## MnNi2Cu (space group I4/mmm)
PET-OMat-S (machine-learned potential) results
E_f: -0.06 eV/atom

## Ga1 In4 P5 (space group I-4, No. 82), (100) face, slab thickness = 9.1 Å
DFT-HSE06 results
calculated minimum direct band gap: 1.763 eV
measured: bulk Ga0.2In0.8P (alloy, F-43m): band gap 1.54 eV (single crystal, 300 K, direct, absorption)

## In1 Pt2 Y1 (space group P21/m, No. 11), (010) face, slab thickness = 6.5 Å
DFT-HSE06 results
work function: 3.94 eV

## C6 Ta3 Ti2 W1 (space group P-1, No. 2), v(C)^{0} defect (next to 3 Ta and 3 Ti), cell size N_atoms = 24
r2SCAN+D3(BJ)-ATM results
near-Fermi-level density of states (DOS, window half-width ≈ 0.4 eV): 0.324 states/eV per atom

## Cd1 O7 Zn6 (space group C2, No. 5), H(i)^{0} defect, cell size N_atoms = 28
DFT-r2SCAN results
calculated largest energy gap near the Fermi level: 0.755 eV
calculated HOMO-LUMO gap: 0.000 eV

## Nb1 Ni5 Sn5 Zr4 (space group R3m, No. 160), Cd(Sn) defect (site 5 of 5), on 1 of 15 sublattice sites
DFT-r2SCAN results
substitutional energy: 1.46 eV

## Co3 Sc2 Si1 (space group P63/mmc, No. 194), (10-10) face, slab thickness = 12.9 Å
DFT-PBEsol results
E_surf: 2.36 J m-2

## Al3 Ga2 Sb5 (space group I-4m2, No. 119), (100) face, slab thickness = 4.3 Å
DFT (LDA) results
remark: doubtful: it includes the strain energy of another functional's geometry
E_surf: 0.58 J m-2